Computed values

gas-phase dissociative ionization e⁻ + Hf(OtBu)3 → Hf(OtBu)2⁺ + OtBu + 2 e⁻
functional: ωB97M-V//ωB97X-D3(BJ)
remark: not checked against measurements
thermochemical threshold at 0 K: 10.93 eV

TaNiB<sub>2</sub> (Pnma), crystal structure from r2SCAN, cell edges b, a, c in order of increasing length
functional: r2SCAN + Boltzmann transport with a constant relaxation time
remark: this method missed its lab check on Hall coefficients for a constant mean free path; a component's sign depends on the scattering that is assumed; so anisotropic that a polycrystal's value can lie far from the mean
ordinary R<sub>H</sub> at 295 K (H ∥ a, low-field limit, negative if electron-like): -1.42 ×10⁻¹⁰ m³/C
ordinary Hall coefficient for B ∥ b and ω<sub>cτ</sub> ≪ 1 at 295 K (R<sub>H</sub> < 0 for electrons): 7.91 ×10⁻¹⁰ m³/C
weak-field ordinary Hall constant at 295 K for a c-axis field (positive if hole-like): 0.304 ×10⁻¹⁰ m³/C
orientationally averaged weak-field ordinary Hall coefficient at 295 K: 2.26 ×10⁻¹⁰ m³/C

an isolated pair of neutral Be and Mo atoms, lowest electronic state found, head-on collision, by centre-of-mass energy
functional: scalar-relativistic MP2
remark: not checked against measurements
minimum approach distance at an energy of 1000 eV: 0.3528 Å
minimum approach distance at an energy of 3000 eV: 0.2109 Å

intermediate of the gas-phase ligand exchange Sc(N(CH3)2)3 + AlH3 → ScH(N(CH3)2)2 + AlH2(N(CH3)2), singlet state, after bond formation but before bond cleavage
functional: ωB97M-V//ωB97X-D3(BJ)
remark: not checked against measurements
enthalpy relative to the separated reactants at 298 K: -215.3 kJ mol⁻¹

a layer of atomic H on the Rh(111) surface, 10.6 H atoms/nm²
functional: r2SCAN+rVV10 on rescaled rev-vdW-DF2 geometries
remark: the same calculation in rev-vdW-DF2 missed its lab check on pure metals; the slab may have a lower magnetic state
mean adsorption energy per H atom (H taken from gaseous ½ H2, negative if exothermic): -0.59 eV

TiN(100) (clean surface), reaction pyrrole → C4H4N* + H* (by C-H scission, on the surface's metal atoms), 10 Pa gas pressure, 1.16 nm² cell
functional: transition-state theory on rev-vdW-DF2//r2SCAN+rVV10
remark: this method missed its lab check on sticking probabilities; with estimated vibrations
Arrhenius activation energy for reaction from the adsorbed state (250 °C): 1.56 eV
log10(k/s⁻¹) from the adsorbed state at 250 °C: -2.3
log10 k<sub>r</sub> (reverse reaction, k<sub>r</sub> in s⁻¹) at 250 °C: 6.0
decadic logarithm of the reaction probability per incident molecule at 250 °C: -13.0

Y-doped antipolar orthorhombic Pbca Hf<sub>0.5</sub>Zr<sub>0.5</sub>O<sub>2</sub> with 18.8% Y on the cation sites and 4.69% charge-compensating O vacancies on the O sites, no applied stress, one SQS realization with cell contents Hf<sub>13</sub>Zr<sub>13</sub>Y<sub>6</sub>O<sub>61</sub>
functional: DFT (LDA)
remark: the antipolar phase is strongly distorted; a more distorted form of the stress-free antipolar phase is lower
shortest lattice parameter of the pseudocubic cell: 5.052 Å
intermediate axis length of the pseudocubic unit cell: 5.093 Å
largest pseudocubic lattice parameter: 5.165 Å

gas-phase reaction Cd(NMe2)2 → CdH(NMe2) + MeN=CH2
functional: transition-state theory on r2SCAN-D4//PBE0-D3(BJ)
remark: not checked against measurements
log10 of the HPL rate constant k∞ in s⁻¹ at 200 °C: -4.8
log10 of the HPL rate constant k∞ in s⁻¹ at 300 °C: -1.6
log10 of the HPL rate constant k∞ in s⁻¹ at 400 °C: 0.7

amorphous In-Ga-O with In:Ga = 2:1, O atom (bonded to 2 In and 1 Ga; to 2 In and 2 Ga without the defect; 2.52 Å from the defect) at interstitial H (charge -1; as a hydroxyl; nearest metals Ga at 2.3 Å, In at 2.6 Å, Ga at 2.7 Å, In at 3.0 Å and Ga at 3.5 Å)
functional: HSE06 on r2SCAN geometries
remark: such values missed their lab check; a learned potential made the glass; it may ionize in a larger cell; metals trap two of the electrons, and in HSE06 such forms are almost never as stable as charge +1; includes a lasting rearrangement of the glass
¹⁷O quadrupolar coupling constant C_Q: 5.29 MHz

Ti(cyclo[CCHCHCHCHCH])(C6H6) adsorbed on Si-terminated C54-TiSi2(111) precovered with 15.4 Si per nm², slab cell with a surface area of 1.82 nm²
functional: RPBE//rev-vdW-DF2
remark: the same calculation in rev-vdW-DF2 missed its lab check on clean surfaces; the surface itself rearranges; the layer rearranges into a lower form than its reference; the layer is metastable
formation energy E<sub>f</sub> with respect to solid titanium and gaseous CH<sub>4</sub> and H<sub>2</sub>: 13.92 eV

ruthenium adatom on the (10-12) face of hcp ruthenium, in a larger cell of 128 sites, ideal cut, lowest-energy termination
functional: DFT-PBEsol
remark: the same calculation in r2SCAN missed its lab check
migration barrier parallel to [010]: 1.04 eV
diffusion barrier E<sub>m</sub> perpendicular to [010]: 1.97 eV

non-crystalline SiO<sub>2</sub> with 1 mol of OH per 6 mol of Si (simulation cell Si<sub>36</sub>O<sub>75</sub>H<sub>6</sub>), reaction Si-OH + H2 → Si-H + H2O of one molecule with one Si-OH bond, at one 1.62 Å bond picked for a low transition state, with the attacked Si bonded to 4 O, and the leaving O to 1 H and 1 Si at an angle of 118° to the bond, before the molecule comes
functional: r2SCAN+rVV10
remark: the glass is a bond-switching model
QTAIM charge of the attacked Si center: 3.25 e
leaving O Bader charge: -1.46 e

orthorhombic Pca2₁ ZrO<sub>2</sub>, biaxially strained (+1%) (001) film, monodomain state, direction 1 the long axis and direction 3 the polar axis, with P measured from fluorite
functional: r2SCAN+rVV10
remark: not checked against measurements
elastic stiffness C<sub>44</sub>: 86 GPa
elastic stiffness C<sub>55</sub>: 83 GPa
elastic stiffness C<sub>66</sub>: 116 GPa

*CH<sub>3</sub>N(C)CH<sub>2</sub>CNCH<sub>2</sub> → *CH<sub>3</sub>N(C)CH<sub>2</sub>CNCH + *H over Ni(111)
functional: r2SCAN+rVV10//rev-vdW-DF2
remark: the same calculation in rev-vdW-DF2 missed its lab check
activation energy (E<sub>a</sub>) relative to the adsorbed reactant state: 0.44 eV

gas-phase dissociative ionization e⁻ + GaMe2(SiH3) → GaMe(SiH3) + CH3⁺ + 2 e⁻
functional: r2SCAN-D4//ωB97X-D3(BJ)
remark: not checked against measurements
thermochemical threshold at 0 K: 13.04 eV

amorphous Ga-Zn-O with Ga:Zn = 1:1, O atom (bonded to 2 Ga and 1 Zn; 2.71 Å from the defect) at interstitial H (charge -1; as H on metal; nearest metals Zn at 1.7 Å, Zn at 1.9 Å, Ga at 2.4 Å, Ga at 3.2 Å and Zn at 3.3 Å)
functional: DFT (r2SCAN)
remark: not checked against measurements; a learned potential made the glass; usually not the lowest form at this charge; without the cell's charged background, about 0.2 eV higher per unit of positive charge; with the core hole its sign may differ
O 1s BE shift (initial state only) vs. mean O BE of the defect-free film: 0.08 eV
initial-state O 1s core-level binding energy shift relative to the same atom in the defect-free structure: -0.03 eV

amorphous In-Ga-Zn oxide (In:Ga:Zn = 1:1:4), O atom (bonded to 2 In, 1 Ga and 1 Zn; 3.89 Å from the defect) at an O vacancy holding one H (charge +1; as H on metal; the missing O was bonded to 1 Ga and 2 Zn; nearest metals Zn at 1.9 Å, Ga at 1.9 Å, Zn at 2.3 Å, Zn at 3.5 Å and In at 3.6 Å)
functional: LAK on r2SCAN geometries
remark: such values missed their lab check; a learned potential made the glass
¹⁷O quadrupolar coupling constant C_Q: 3.58 MHz

an isolated pair of neutral P and V atoms, lowest electronic state found, relative to the separate atoms
functional: scalar-relativistic r2SCAN
remark: not checked against measurements; r2SCAN's free V atom has a configuration that isn't the lowest in CCSD(T)
potential energy of interaction with the atoms 1.4 Å apart: 9.201 eV
potential energy of interaction with the atoms 1.5 Å apart: 4.583 eV
potential energy of interaction with the atoms 1.6 Å apart: 1.397 eV
potential energy of interaction with the atoms 1.8 Å apart: -1.859 eV
potential energy of interaction with the atoms 2 Å apart: -2.835 eV

SiH(a) → H(a) + Si(a) dissociation step on the Si-terminated (112) facet of tetragonal MoSi<sub>2</sub>
functional: harmonic transition-state theory on RPBE//rev-vdW-DF2
remark: the saddle is mainly another motion than the bond's breaking
log10(k<sub>rev</sub>/s⁻¹) at 300 °C, per site at unit coverages: 5.5

O-deficient orthorhombic Pca2_1 HfO<sub>2</sub> with uncompensated vacancies on 1.56% of the O sites, lattice-matched to the (001) plane of the polar phase at -2% biaxial strain, in its own lowest-energy orientation, Hf<sub>32</sub>O<sub>63</sub> supercell
functional: HSE06 on r2SCAN+rVV10 geometries
remark: not checked against measurements
ΔE<sub>HOMO</sub> relative to the polar Pca2_1 film, aligned at the anions: 0.02 eV
CBM position referenced to the CBM of the polar Pca21 film, using anion alignment: -0.07 eV

a-In–Ga–Zn–O with cation ratio In:Ga:Zn = 2:1:1, O atom (bonded to 2 In and 2 Zn; 3.34 Å from the defect) at an O vacancy holding one H (charge +1; as H on metal; the missing O was bonded to 3 In and 1 Zn; nearest metals Zn at 1.9 Å, In at 2.1 Å, In at 2.5 Å, In at 2.6 Å and Zn at 3.5 Å)
functional: DFT (r2SCAN)
remark: not checked against measurements; a learned potential made the glass; without the cell's charged background, about 0.2 eV higher per unit of positive charge; with the core hole its sign may differ
O 1s BE shift (initial state only) vs. mean O BE of the defect-free film: -0.02 eV
initial-state O 1s core-level binding energy shift relative to the same atom in the defect-free structure: 0.14 eV

SiO<sub>2</sub> on 4H-SiC(0001) and (000-1), O atom (bonded to 2 Si at 1.58 to 1.75 Å with an angle of 155°; 2.3 Å from the defect's centre; 1.6 Å into the amorphous SiO2 from the interface at the C face (000-1) of 4H-SiC) at interstitial H (charge -1; 1.7 Å into the amorphous SiO2 from the interface at the C face (000-1) of 4H-SiC) in a stack
functional: HSE06 ΔSCF
remark: atoms' shifts narrowly missed their lab check; one small model of the interface; atoms move off their sites
ΔE<sub>B</sub>(O 1s) relative to the same atom in the defect-free system: -1.80 eV

a-Si:H supercell of composition H<sub>12</sub>Si<sub>108</sub> (hydrogen atomic fraction 10%), reaction Si-H + HF → Si-F + H2 of one molecule with one Si-H bond, at one 1.5 Å bond picked as typical, with the attacked Si bonded to H at 1.50, Si at 2.35, Si at 2.36 and Si at 2.36 Å, and the leaving H to 1 Si, at the transition state
functional: r2SCAN+rVV10
remark: a learned potential made the glass
imaginary frequency (rest of the glass fixed): 777 cm-1
d(Si–H) between the attacked and leaving atoms: 1.73 Å
separation between the Si under attack and the incoming molecule's F: 2.14 Å
distance of the transferred hydrogen atom from the molecule's fluorine atom: 1.29 Å
leaving-H to transferred-H distance: 0.91 Å

isolated neutral Si–Ni diatomic system, most stable electronic state found, E = 0 for the dissociated atoms
functional: scalar-relativistic MP2
remark: not checked against measurements; less sure, as one determinant describes the pair poorly
potential energy of interaction with the atoms 0.8 Å apart: 150.3 eV

the reaction CHNC* → CH* + CN* on Ir(111)
functional: rev-vdW-DF2
d<sub>TS</sub>(N-C), breaking bond: 1.86 Å
abs(ν<sub>imag</sub>) at the TS, rigid slab: 545 cm-1
net Bader charge of the adsorbate at the transition state: -0.71 e
E<sub>ZPE</sub>(TS) − E<sub>ZPE</sub>(IS): -0.07 eV

the reaction CH3CH(O)CH2NC* → CH2CH(O)CH2NC* + H* on Ni-terminated δ-Ni2Si(100) (axes b < a < c)
functional: rev-vdW-DF2
remark: this method missed its lab check
activation energy (E<sub>a</sub>) relative to the adsorbed reactant state: 1.00 eV

Mg and Ti co-doped wurtzite AlN (8.33% and 8.33% of cation sites, respectively), (0001) film, +3% biaxial strain, one Al<sub>40</sub>Mg<sub>4</sub>Ti<sub>4</sub>N<sub>48</sub> SQS
functional: DFT-PBEsol
remark: not checked against measurements
a-axis length: 3.250 Å
c-axis length: 4.845 Å

cerium-doped Hf<sub>0.5</sub>Zr<sub>0.5</sub>O<sub>2</sub> in the polar Pca2_1 phase, Ce on 6.25% of cation sites, uniform cation-plane-crossing switching path through Pbcm (oxygen crosses), (001) film, ε<sub>biax</sub> = 0%, one quasirandom Hf<sub>15</sub>Zr<sub>15</sub>Ce<sub>2</sub>O<sub>64</sub> cell
functional: DFT-PBEsol
remark: not checked against measurements
ferroelectric switching energy barrier: 152.4 meV per formula unit
energy offset of the reversed-polarization state from the starting state, without dopant migration: 0.0 meV per formula unit
½ΔP on switching, c-axis component: 68.8 μC/cm2

gaseous Mo(C2H4)(CO)2, name: dicarbonyl(ethylene)molybdenum
functional: ωB97M-V without VV10//ωB97X-D3(BJ)
dipole moment: 5.32 D

P_Ni substitutional defect at the (101) twin boundary of MnP-type NiSi, solute coverage 0.99 atoms/nm²
functional: PBEsol + Landauer transport
remark: the same calculation in r2SCAN missed its lab check on pure metals' clean boundaries; a lower structure may exist; may not be converged
solute-induced increase in specific grain boundary resistance: -0.070 fΩ m²
RA: 1.54 fΩ m²
⟨R⟩, average electron reflection probability: 49.3 %
areal Landauer conductance: 0.3203 ×10¹⁵ S/m²

wurtzite Al0.83Sc0.17N with Y on 12.5% of the cation sites, stress-free, one quasi-random Al34Sc8Y6N48 cell
functional: hybrid DFT (HSE06)
remark: not checked against measurements
a-axis length: 3.281 Å
c-axis length: 5.041 Å

low-density a-InGaZnO<sub>4</sub> (ρ = 5.53 g/cm³), H atom (neighbours Zn at 1.76 Å (which has 3 O), In at 1.82 Å (4 O); nearest O at 2.58 and 2.67 Å) at an O vacancy holding one H (charge +1; as H on metal; the missing O was bonded to 3 In and 1 Zn; nearest metals In at 1.8 Å, In at 2.5 Å, In at 2.8 Å, In at 2.9 Å and Zn at 3.0 Å)
functional: DFT (r2SCAN)
remark: such values missed their lab check, which had only other elements; a learned potential made the glass
²H quadrupole coupling constant C_Q: 0.065 MHz
quadrupole asymmetry parameter η: 0.26